Calculated properties

W (Im-3m), periodically ordered alloy containing 1 Sb_W per 16 W lattice sites, W15Sb (Pm-3m), neutral cell, [100] uniaxial tension with lateral and shear stresses relaxed by RPBE (remark: not checked against measurements; earlier instabilities weren't tested) => ideal tensile strength (first peak of the true stress) 20.8 GPa, engineering tensile strain at the peak stress 15 %, change in the ideal tensile strength from the pure host's -24.0 %
ZrO2 (P21/c), monoclinic baddeleyite phase, a < b < c, β = 99°, [100] tension, all other stress components relaxed by PBEsol (remark: the same calculation in r2SCAN missed its lab check; the functionals may not fail in the same way; the crystal gives way abruptly) => ideal tensile strength (first peak of the true stress) 25.5 GPa
InP (F-43m), periodically ordered alloy containing 1 Te_P per 8 P lattice sites, charge-neutral In8P7Te cell with F-43m symmetry, under [111] uniaxial tensile stress, remaining stresses zero by HSE06 on r²SCAN geometries (remark: not checked against measurements; earlier instabilities weren't tested) => ideal tensile strength (estimated at r2SCAN's peak strain) 9.78 GPa
ZnTe (F-43m), under uniaxial tension along [110], all other stress components relaxed by RPBE (remark: the same calculation in r2SCAN missed its lab check) => ideal tensile strength (first peak of the true stress) 6.02 GPa
A1 (fcc) Cu as an ideal crystal, strained along the (551) normal at 0 K, transverse cell clamped, shear-free, in the smallest cell so no slip can occur by r2SCAN (remark: not checked against measurements) => ideal tensile strength (the highest normal stress) 22.0 GPa
Y2O3 (Ia-3), bixbyite (Ia-3), pulled along [110], other stress components allowed to relax by HSE06 on r²SCAN geometries (remark: the same calculation in r2SCAN missed its lab check) => ideal tensile strength (estimated at r2SCAN's peak strain) 18.7 GPa
Ni3Si (Pm-3m), Cu3Au-type (L1_2), tensile loading in the [100] direction, zero transverse and shear stresses by RPBE (remark: the same calculation in r2SCAN missed its lab check; in r2SCAN an instability sets in before the peak) => ideal tensile strength (first peak of the true stress) 35.7 GPa
WC (P-6m2), WC-type phase, stretched in the [0001] direction under uniaxial stress conditions by r2SCAN (remark: this method missed its lab check; in r2SCAN an instability sets in before the peak) => ideal tensile strength (first peak of the true stress) 111.9 GPa, ratio of the ideal strength to the Young's modulus 0.120
Mo (Im-3m), periodically ordered alloy containing 1 Pd_Mo per 16 Mo lattice sites, Mo15Pd (Pm-3m), neutral cell, [100] uniaxial tension with lateral and shear stresses relaxed by RPBE (remark: not checked against measurements; earlier instabilities weren't tested) => ideal tensile strength (first peak of the true stress) 19.9 GPa, engineering tensile strain at the peak stress 11.2 %, change in the ideal tensile strength from the pure host's -27.3 %
GaSb (F-43m), uniaxial tension along [100] superimposed on a constant hydrostatic tensile stress of 2 GPa, other stress components relaxed, stress and strain relative to the hydrostatic state by PBEsol (remark: not checked against measurements) => ideal tensile strength (first peak of the true stress) 10.6 GPa, engineering tensile strain at the peak stress 27.5 %
Ru (P63/mmc), under uniaxial tension along [2-1-13], all other stress components relaxed by PBEsol (remark: the same calculation in r2SCAN missed its lab check; in r2SCAN an instability sets in before the peak) => ideal tensile strength (first peak of the true stress) 33.5 GPa
a perfect crystal of fcc Ir, pulled normal to (210) at 0 K with the lateral lattice held and no shear, in its smallest cell, which allows no slip by PBEsol (remark: not checked against measurements) => ideal tensile strength (the highest normal stress) 50.7 GPa